First-principles data

OH-terminated amorphous Ta2O5 (4.7 OH nm⁻²), Cl atom (in Cl2HHfO; bonded to Hf; accepting an H bond from O; one of 2 alike) of the adsorbed product of the step O-HfCl3* + H2O → O-HfCl2(OH)* + HCl (earlier: HfCl4 binds at O-H and loses Cl as HCl), adsorption density 0.79 nm⁻² by PBEsol ΔSCF on r²SCAN+rVV10 geometries (remark: not checked against measurements; one small patch, and a learned potential made the glass; the surface is metastable, as it has a lower form; the product may have lower forms) → Cl 2p3/2 core-level shift with respect to Hf-bound Cl in gaseous HfCl4 -3.04 eV
alpha-quartz silica (space group P3_221, #154), gallium at the silicon position adjacent to nitrogen at the oxygen position, charge 0, spin 1, about C1 symmetry, nucleus: O with 1 Si at 1.59 Å and 1 Ga at 1.77 Å, 2.8 Å from the atom with the most spin by r²SCAN on HSE06 geometries (remark: in a test radical the isotropic part was over 25% off the all-electron value) → ¹⁷O isotropic hyperfine coupling constant -8.25 MHz, uniaxial hyperfine constant b of the oxygen-17 nucleus (A∥ = a + 2b) -5.15 MHz
neutral hydrolysis of the Si–O bond in the Al silicate model cluster Si(OH)3-OAl(OH)2(H2O) in water, pure water, 3 explicit water molecules added, via the associative pathway by PBE0-D3(BJ)/SMD//B3LYP-D4 (remark: this method missed its lab check; the metal has fewer neighbors than in many solids, so may react far more easily than its film; the metal may hold too few waters; forms with a further bridge, which can be much lower, were left out) → activation free energy at 25 °C (largest rise from the reactants or any earlier minimum) 83.8 kJ/mol, per-bond log10 TST rate (rate in s⁻¹) in water alone at T = 25 °C -1.9
amorphous Si3N4 with 4.3 NH2 and 4.3 NH per nm², reaction N-H* + Ru(EtCp)2 → N-Ru(EtCp)* + EtCpH (Ru(EtCp)2 = bis(ethylcyclopentadienyl)ruthenium) at a full inhibitor layer of methanesulfonic acid (bound by MeSO3H + NH2* → CH3SO3* + NH3; 3.4 per nm²), less one molecule per cell,, 1.16 nm² cell by optB88-vdW//r²SCAN+rVV10 (remark: not checked against measurements; its edge-sharing tetrahedra may be unusually reactive; one patch of a glass that a learned potential made; the separated products may be too high; the slab has a lower form) → reaction energy including product desorption, relative to the separated reactants 2.09 eV
phosphosilicate glass with one P to eight Si (modelled as Si32P4O74), one NO molecule, at one cell's bottleneck, in a ring of 7 Si, 2 P and 9 O atoms, centred 1.5 Å from the nearest atom of the undisturbed glass, closest contact N to O 2.16 Å by r²SCAN+rVV10 (remark: not checked against measurements; the glass is a bond-switching model; the search can miss sites where the gas takes an electron or reacts) → activation energy for permeation, from the gas phase to the top of the easiest path through the glass 0.76 eV, diffusion barrier (highest point on the lowest-barrier path through the glass, relative to the lowest-energy site) 1.11 eV, zero-point energy correction to the permeation barrier 0.05 eV
diamond cubic silicon (space group Fd-3m, #227), hydrogen interstitial, in the most stable geometry along its diffusion pathway by DFT (r2SCAN) (remark: this method missed its lab check) → V_rel (q = -1, EF = VBM) 0.4 Å^3, relaxation volume of the defect with charge -1, electron chemical potential at the CBM 3.2 Å^3
a free-standing (011) film of 8 cation layers cut from polar orthorhombic (Pca21) ZrO2, polar axis c, with 1 × (O replaced by 2 Cl) on each face per 38 Å² cell, faces named by its polarization as cut by r²SCAN+rVV10 (remark: not checked against measurements; the film left that phase as it relaxed, and what it became depends on the search) → slab excess energy over the bulk crystal and isolated HCl and H2O at 0 K, divided by the combined area of both faces 0.752 J m-2, energy above the monoclinic bulk (space group P21/c), with HCl and H2O referenced to the free molecules at 0 K 256.8 meV per cation, electron potential energy in vacuum outside the positive polar surface minus that outside the negative one 0.00 eV
clean tungsten (110) surface, reaction [C6H13S]* + Mo(CO)6 → [C6H13S]Mo(CO)5* + CO at a full inhibitor layer of hexanethiol (bound by HexSH → C6H13S* + ½ H2; 6.1 per nm²), less one molecule per cell,, in-plane cell area 1.48 nm² by rev-vdW-DF2//r²SCAN+rVV10 (remark: not checked against measurements; a lower path may exist; from a constrained structure, not a true saddle; the reference layer relaxed to a lower form; the top may be a constrained point on the way into the layer) → apparent activation energy relative to the separated reactants 3.10 eV
Zn-O bond-breaking reaction between HF and Zn(OH)(H2O)2-OSn(OH)3 in water (model cluster for oxides of In, Ga, Zn or Sn, including IGZO and ITO), extra explicit waters: 3, etchant: 1 M, path: new group binds to the metal first by ωB97M-V/SMD//B3LYP-D4 (remark: this method missed its lab check; includes the metal's uptake of water; the metal may hold too few waters; forms with a further bridge, which can be much lower, were left out) → ΔGRC relative to isolated reactants (T = 25 °C) -91.7 kJ/mol, Gibbs free energy change at 25 °C from the separated reactants to transition state 1 (Zn-F bond-forming step) -77.4 kJ/mol, Gibbs free energy change from the separated reactants to the bond-intact intermediate bearing a new non-water ligand on the metal center at 25 °C -106.6 kJ/mol, G(TS2) − G(separated reactants) for the Zn–O bond-breaking step at 25 °C -64.0 kJ/mol, G(product complex) − G(separated reactants) at 25 °C -82.1 kJ/mol
gas-phase reaction MoCl5(OtBu) → MoCl5 + OtBu by PBE0-D3(BJ) (remark: not checked against measurements) → bond dissociation enthalpy at 298 K 190.0 kJ/mol, reaction entropy change at 298 K, 1 bar 185 J/(mol K)
C dangling bond (backed by three Si, a C adatom over a second-layer C) with added H near the interface of SiO2 on the polar faces of 4H-SiC, 0.4 Å into a-SiO2 from interface 1, SiO2/4H-SiC(0001) (Si face) by DFT (r2SCAN) (remark: one site in one model; a lower structure may be missing; the same calculation in HSE06 missed its lab check) → detachment energy of hydrogen as a free atom, with the charge state staying at +1 2.21 eV, detachment energy of hydrogen as a free atom, with the charge state staying at 0 4.58 eV, energy required to remove the bound H as a free atom when the Fermi level lies at the 4H-SiC valence band maximum (VBM) 2.58 eV, H binding energy Eb (free-atom reference, positive if bound, EF at 4H-SiC midgap) 3.88 eV, energy gain on capture of a neutral H atom from vacuum (Fermi level at the 4H-SiC conduction-band minimum, positive if exothermic) 4.58 eV
zirconium carbide (space group Fm-3m, #225), neutral zirconium-site vacancy, after reconstruction, host C shifted off the ideal lattice positions, pure zirconium as the reference for the removed atom by r²SCAN+rVV10 on rescaled r²SCAN geometries (remark: not checked against measurements) → formation energy E_f 8.4 eV
aqueous Ga(OH)2(H2O)-PH2 + HF reaction (Ga–P cleavage, GaP cluster model), 1 further explicit water, etchant at 1 mol/L, a path on which the metal first binds the new group by DLPNO-CCSD(T)/CBS//B3LYP-D4 plus ωB97M-V/SMD solvation (remark: this method missed its lab check; the metal has fewer neighbors than in many solids, so may react far more easily than its film; the metal may hold too few waters; ωB97M-V's barriers on metals are below measured ones) → activation free energy at 25 °C (largest rise from the reactants or any earlier minimum) 71.4 kJ/mol, base-10 logarithm of the per-bond Eyring rate in s⁻¹ at 25 °C and an etchant concentration of 1 mol L⁻¹ 0.3
SiMe3Cl adsorbed on Ir(111), with a quarter layer of O in fcc hollows (2×2), coverage 0.98 per nm², reacted: split into SiC3H9 (on O) and Cl (on Ir), 1 Si-Cl bond opened by rev-vdW-DF2 (remark: not checked against measurements; other products may be lower) → adsorption energy with surface reaction, referenced to the gas-phase molecule (exothermic negative) -1.36 eV
fluorinated silica glass (SiOF) at 7 at.% F (simulated as Si36F8O68), reaction Si-F + H2O → Si-OH + HF of one molecule with one Si-F bond, lowest of all such bonds tested by r²SCAN on r²SCAN+rVV10 geometries (remark: the same calculation in r2SCAN+rVV10 missed its lab check on reaction energies; the glass is a bond-switching model) → ΔEr (free gas + empty glass → reacted glass + free gaseous byproduct, < 0 if favorable) 0.29 eV
CF3CO adsorbed on Rh(111) precovered with 4.0 CO per nm², 1.01 nm² cell by r²SCAN+rVV10//rev-vdW-DF2 (remark: the same calculation in rev-vdW-DF2 missed its lab check on clean surfaces; the slab's lower magnetic state isn't used) → formation energy w.r.t. H2O(g) + CH4(g) + HF(g) + H2(g) 3.78 eV, change in adsorption energy relative to the clean surface (positive = weaker binding) 0.09 eV
amorphous MoO3 with 4.1 OH per nm² (a model of molybdenum's native oxide), reaction OH* + Hacac → acac* + H2O (Hacac = acetylacetone (enol)), 1.46 nm² cell by HSE06-D3(BJ)//r²SCAN+rVV10 (remark: not checked against measurements; one patch of a glass that a learned potential made) → ΔEr for forming the adsorbed products from the non-interacting reactants -0.56 eV, reaction energy including product desorption, relative to the separated reactants 0.66 eV, reaction energy between isolated reactants and isolated products, surface annealed -0.20 eV, E_des of the gaseous product 1.22 eV
amorphous InGaZnO4 with a low mass density of 5.53 g cm⁻³, Zn atom (bonded to 4 O; 3.42 Å from the defect) at an O vacancy holding one H (charge -1; as H on metal; the missing O was bonded to 1 Ga and 2 Zn; nearest metals Ga at 1.6 Å, Zn at 2.4 Å, Zn at 2.8 Å, Zn at 3.3 Å and Ga at 3.3 Å) by DFT (r2SCAN) (remark: such values missed their lab check; a learned potential made the glass; metals trap two of the electrons, and in HSE06 such forms are almost never as stable as charge +1) → ⁶⁷Zn quadrupole coupling constant (C_Q) 29.1 MHz, quadrupole asymmetry parameter η 0.12
CO adsorbed on bare rutile-phase SnO2(110), intact molecule, surface coverage 0.78 nm^-2 by r²SCAN+rVV10 (remark: electrons probably enter the slab's conduction band, so it's sensitive to the cell and method; a lower structure may have been missed; a bond of the surface opens) → minimum C-O distance between adsorbate C and surface O 1.33 Å, maximum adsorption-induced C–O bond length change 0.059 Å
H-covered In0.5Ga0.5P(001)-2×2, reaction Al(CH3)3(g) + H* → Al(CH3)2* + CH4(g) (exchange with a surface group; the molecule's C atom bonds to the surface group's H atom, and the rest of the molecule stays on the surface) at a surface P atom, one H on each dimer, 1.28 nm² cell by ωB97M-V//r²SCAN+rVV10 (remark: not checked against measurements; one random arrangement of the alloy) → E_ads before reaction (negative = bound) -1.18 eV, E_rxn (separated products vs. separated reactants) -0.89 eV, energy change from separated reactants to products still adsorbed on the surface -1.19 eV, desorption energy of the gas-phase product 0.30 eV
interstitial O in amorphous In-Ga-Zn oxide (In:Ga:Zn = 2:1:2), at a site where it rests at charge 0 as a peroxide ion, with O bonded to Ga at 1.98 Å, In at 2.24 Å, and O bonded to Zn at 1.95 Å, Zn at 1.99 Å by hybrid DFT (HSE06) (remark: a learned potential made the glass; not checked against measurements, and a related check on crystals missed; the RPA puts such levels lower in energy; one site in one model) → (0/−2) defect level below the bottom of the conduction band 0.84 eV
monoclinic (P21/c) Hf0.5Zr0.5O2 with Ti on 6.25% of the cation sites, clamped to the polar phase's (001) plane at +3% biaxial strain, in its own lowest orientation, one quasi-random Hf15Zr15Ti2O64 cell by DFT-PBEsol (remark: not checked against measurements) → εr^S (static, mean) 20.9, static out-of-plane κ at fixed strain, long and twofold axes in the film plane 23.7, average high-frequency dielectric constant ε∞ 5.23, smallest principal static relative permittivity, strain-clamped 17.3, middle eigenvalue of the static dielectric tensor at fixed strain 21.6, largest principal static relative permittivity ε^S 23.9
reactant complex of the gas-phase oxidative addition RhCp + SiH2Cl2 → RhH(SiHCl2)Cp, 2S+1 = 3 by ωB97X-D3(BJ) → d(Si–H) for the bond broken by the reaction 1.48 Å, Mayer bond order of the reaction's scissile Si–H bond 0.95, d(Rh–Si) for the bond formed by the reaction 2.30 Å, Rh–Si Mayer BO (bond made in the reaction) 0.73, d(Rh–H) for the bond formed by the reaction 3.20 Å, Rh–H Mayer BO (bond made in the reaction) 0.00
adsorbate-free Ru(0001), band of the symmetric Ru-N stretch of N bonded to two C and two Ru (mixed with the motion of the slab's own bonds; one mode per cell) at the reacting site before the step NMe2* + H* → HNMe2 (earlier: HNMe2 dissociates at a bond to H), 1.0 nm² per periodic cell by r²SCAN+rVV10 (remark: not checked against measurements) → IIR per cell (E ⊥ surface) 1.7 km/mol
sinoite (disilicon dinitride oxide), chromium interstitial by DD-RSH-CAM (remark: a lower state may be missing; this method missed its lab check) → lower limit of the stable charge states -3 e
*Mo(OH)Cl4 → *MoOCl4 + *H over Mo(110) by harmonic transition-state theory on optB88-vdW//rev-vdW-DF2 (remark: the same calculation in rev-vdW-DF2 missed its lab check on barriers; further bonds break past the saddle) → log10(kf/s⁻¹) at 200 °C 6.0, log10(kf/s⁻¹) at 300 °C 7.4, log10(kf/s⁻¹) at 400 °C 8.3, log10(k_rev/s⁻¹) at 300 °C, per site at unit coverages -2.2
substrate-free film with 10 layers of cations cut parallel to (010) from a theta-phase Al2O3 crystal (C2/m), hkl relative to a 11.8 Å × 2.9 Å × 5.6 Å cell, unpassivated by r²SCAN+rVV10 (remark: not checked against measurements) → mean bond distance from surface O to its 2 nearest-neighbor cations 1.70 Å, ⟨q_Bader⟩ of surface O_2c -1.63 e, mean bond distance from surface O to its 3 nearest-neighbor cations 1.85 Å, ⟨q_Bader⟩ of surface O_3c -1.66 e, mean bond distance from surface O to its 4 nearest-neighbor cations 1.97 Å, ⟨q_Bader⟩ of surface O_4c -1.70 e
gas-phase reaction Ir(acac)(cod) → Ir(CH3)(cod) + CH3C(O)CHCO, acac: acetylacetonate, cod: 1,5-cyclooctadiene by ωB97M-V//PBE0-D3(BJ) (remark: not checked against measurements) → enthalpy of reaction at 298 K 317.3 kJ/mol
a-In–Ga–Zn–O with cation ratio In:Ga:Zn = 1:2:1, Ga atom (bonded to 4 O at 1.84 to 2.00 Å), pristine structure from quench run 2 by DFT (r2SCAN) (remark: such values missed their lab check; a learned potential made the glass) → ⁷¹Ga C_Q 25.3 MHz, quadrupole asymmetry parameter η 0.24
aqueous oxidation of the Si-H bond of Si(SiH3)(NH2)(OH)-H (a cluster model of silicon with nitrogen) by peracetic acid, explicit solvation by 3 extra waters, 1 molar etchant, oxidation in more than one elementary step by ωB97M-V/SMD//B3LYP-D4 (remark: this method missed its lab check; probably overstates the barrier, as another protonated group would leave first) → activation free energy at 25 °C (largest rise from the reactants or any earlier minimum) 56.3 kJ/mol, base-10 logarithm of the per-bond Eyring rate in s⁻¹ at 25 °C and an etchant concentration of 1 mol L⁻¹ 2.9, common logarithm of the per-bond second-order rate constant k2 in L mol⁻¹ s⁻¹ (Eyring theory, 25 °C, infinite dilution) 4.6
wurtzite zinc oxide (space group P6_3mc, #186) by HSE06 (partly with r²SCAN force constants) (remark: the longest shear waves are probably too slow) → orientation-averaged slow shear wave velocity 2.52 km s⁻¹, orientation-averaged fast shear wave velocity 2.87 km s⁻¹
CHCHCHC* → CHCHCH* + C* step on silicon-terminated C54-TiSi2(111) by harmonic transition-state theory on optB88-vdW//rev-vdW-DF2 (remark: the same calculation in rev-vdW-DF2 missed its lab check on barriers; the surface itself rearranges; the saddle has no imaginary mode on a rigid slab; the barrier may be too low, as DFT didn't follow the whole path) → log10(kf/s⁻¹) at 200 °C 0.5, log10(kf/s⁻¹) at 300 °C 2.7, log10(kf/s⁻¹) at 400 °C 4.4, log10(k_rev/s⁻¹) at 300 °C, per site at unit coverages 0.5